Simulation summary

Compound  Case  Theory  Remark  Result
gaseous Nb(NH2)  name: amidoniobium  ωB97M-V//ωB97X-D3(BJ)  -  spin degeneracy of the electronic ground state 5
gaseous WCl5(SMe2)  -  ωB97M-V//PBE0-D3(BJ)  -  ground-spin-state multiplicity 2
gaseous Co(dmp)2  dmp: 3-dimethylaminopropyl  ωB97M-V//PBE0-D3(BJ)  a ground state's spin is unsure  ground-spin-state multiplicity 2
gaseous RhF5  -  ωB97M-V//PBE0-D3(BJ)  -  spin multiplicity of the most stable electronic state 3
gaseous PdF3⁺  cation of: palladium trifluoride  ωB97M-V//ωB97X-D3(BJ)  a ground state's spin is unsure  spin degeneracy of the electronic ground state 1
gaseous NiMe2(cod)  cod: 1,5-cyclooctadiene  ωB97M-V//PBE0-D3(BJ)  -  ground-spin-state multiplicity 1
gaseous IrOCl2⁺  cation of: dichlorooxoiridium  ωB97M-V//ωB97X-D3(BJ)  -  spin degeneracy of the electronic ground state 1
gaseous TaS2⁺  cation of: tantalum disulfide  ωB97M-V//ωB97X-D3(BJ)  -  spin degeneracy of the electronic ground state 1
gaseous RuI2(CO)3⁻  anion of: tricarbonyldiiodoruthenium  ωB97M-V//ωB97X-D3(BJ)  -  spin degeneracy of the electronic ground state 2
gaseous MoSF3⁻  anion of: trifluorosulfidomolybdenum  ωB97M-V//ωB97X-D3(BJ)  -  spin degeneracy of the electronic ground state 3
gaseous TiCp2Cl⁺  cation of: chlorobis(cyclopentadienyl)titanium  ωB97M-V//ωB97X-D3(BJ)  -  spin degeneracy of the electronic ground state 1
gaseous TiCl(OMe)⁻  anion of: chloro(methoxo)titanium  ωB97M-V//ωB97X-D3(BJ)  -  spin degeneracy of the electronic ground state 2
gaseous MnH(CO)2⁺  cation of: dicarbonylhydridomanganese  ωB97M-V//ωB97X-D3(BJ)  -  spin degeneracy of the electronic ground state 6
gaseous ZrCl⁻  anion of: zirconium monochloride  ωB97M-V//ωB97X-D3(BJ)  -  spin degeneracy of the electronic ground state 3
gaseous MoOI2  -  ωB97M-V//PBE0-D3(BJ)  -  spin multiplicity of the most stable electronic state 3
gaseous MoCl(CO)5⁻  anion of: pentacarbonylchloromolybdenum  ωB97M-V//ωB97X-D3(BJ)  -  spin degeneracy of the electronic ground state 1
gaseous Ni(dmamp)2⁺  cation of: bis(1-dimethylamino-2-methyl-2-propoxo)nickel  ωB97M-V//ωB97X-D3(BJ)  -  spin degeneracy of the electronic ground state 2
gaseous Mo(NH2)4⁻  anion of: tetraamidomolybdenum  ωB97M-V//ωB97X-D3(BJ)  a ground state's spin is unsure  spin degeneracy of the electronic ground state 2
gaseous TaCl(OEt)  name: chloro(ethoxo)tantalum  ωB97M-V//ωB97X-D3(BJ)  a ground state's spin is unsure; spin-contaminated  spin degeneracy of the electronic ground state 2
gaseous IrCl2(NH2)⁻  anion of: amidodichloroiridium  ωB97M-V//ωB97X-D3(BJ)  -  spin degeneracy of the electronic ground state 2
gaseous Mo(MeCp)(CO)(NO)  -  ωB97M-V//ωB97X-D3(BJ)  -  ground-state spin degeneracy 2S+1 1
gaseous Ag(tfac)  tfac: trifluoroacetylacetonato  ωB97M-V//PBE0-D3(BJ)  -  ground-spin-state multiplicity 1
gaseous C2H5⁻  anion of: ethyl radical  ωB97M-V//ωB97X-D3(BJ)  more diffuse functions might bind the anion more; the ion is at best metastable  spin degeneracy of the electronic ground state 1
gaseous NiHCp  -  ωB97M-V//ωB97X-D3(BJ)  -  ground-state spin degeneracy 2S+1 3
gaseous Cr(OH)2⁻  anion of: dihydroxochromium  ωB97M-V//ωB97X-D3(BJ)  -  spin degeneracy of the electronic ground state 6
gaseous MoI4  -  ωB97M-V//ωB97X-D3(BJ)  -  ground-state spin degeneracy 2S+1 3
gaseous Cr(PF3)5  -  ωB97M-V//PBE0-D3(BJ)  -  ground-spin-state multiplicity 1
gaseous Zr(NMe2)2  name: bis(dimethylamido)zirconium  ωB97M-V//ωB97X-D3(BJ)  a ground state's spin is unsure; spin-contaminated  spin degeneracy of the electronic ground state 1
gaseous MoH(N(CH3)2)3  -  ωB97M-V//ωB97X-D3(BJ)  -  ground-state spin degeneracy 2S+1 3
gaseous W(O)Me2⁻  anion of: dimethyloxotungsten  ωB97M-V//ωB97X-D3(BJ)  -  spin degeneracy of the electronic ground state 2
gaseous ScF  name: scandium monofluoride  ωB97M-V//ωB97X-D3(BJ)  spin-contaminated  spin degeneracy of the electronic ground state 1
gaseous TaBr4⁻  anion of: tantalum tetrabromide  ωB97M-V//ωB97X-D3(BJ)  -  spin degeneracy of the electronic ground state 3